{"compound": "SrScSn (100)", "space_group": "P4/nmm", "system": "film thickness 7.2 Å", "method": "r2SCAN", "electron work function [eV]": 3.16}
{"compound": "rhombohedral barium bismuthate", "space_group": "R-3", "system": "Zn incorporated on the Bi sublattice (Zn(Bi)) (site 2 of 2), on 1 of 6 sublattice sites", "method": "PBEsol", "substitution energy E_sub [eV]": 0.29}
{"compound": "HfGe2Si3N8", "space_group": "C2/m", "system": "Sn incorporated on the Si sublattice (Sn(Si)) (6-fold site), on 1 of 6 sublattice sites", "method": "r2SCAN", "substitution energy E_sub [eV]": 3.04}
{"compound": "Ba2ZrGeO6", "space_group": "Fm-3m", "system": "neutral Ge vacancy (V(Ge)), 40-site supercell, all Δμ = 0 relative to the elemental phases", "method": "r2SCAN", "energy of formation [eV]": 11.79}
{"compound": "CoCuAl", "space_group": "P21/m", "method": "HSE03", "net magnetic moment μ [Bohr magnetons per atom]": 0.60}
{"compound": "chalcostibite copper antimony disulfide", "space_group": "Pnma", "system": "Pt incorporated on the Cu sublattice (Pt(Cu)), on 1 of 8 sublattice sites", "method": "LDA", "computed largest Eg near the Fermi energy [eV]": 0.317, "computed HOMO-LUMO gap [eV]": 0.000, "experiment": "CuSbS2 (Pnma): optical gap = 1.5 eV (surface oxidised to antimony oxide, optical measurements)"}
{"compound": "AuAlS2 (110)", "space_group": "P2/c", "system": "film thickness 12.6 Å", "method": "optPBE-vdW", "electron affinity χ [eV]": 5.05}
{"compound": "MgFe6P4", "space_group": "P-6m2", "method": "SevenNet-0 (machine-learned potential)", "Voigt–Reuss–Hill shear modulus [GPa]": 33.34, "Hill-averaged Young's modulus [GPa]": 92.65, "c11 [GPa]": 171.6, "c12 [GPa]": 116.3, "c13 [GPa]": 131.0, "c33 [GPa]": 155.4}